GGA-PBEsol predicts that a slab model of the (110) surface of aluminium (film thickness ~7 Å) has a workfunction of 4.0 eV.